When Bi4Sb3Te(001) surface (space group #6) (top layer Bi, then SbTe) is calculated with r²SCAN+rVV10, the WF is 4.14 eV.
We ran r²SCAN on Hf5NiSn3(0001) surface (space group #193) (top layer Hf2Ni, then Hf3Sn3) and found that its WF is 3.22 eV.
When LaCu2(10-10) surface (space group #191) (top layer Cu, then La) is calculated with r²SCAN, the WF is 4.00 eV.
We ran r²SCAN on Y3Ag3Ga8(011) surface (space group #71) (top layer Ga, then YAg) and found that its WF is 3.68 eV.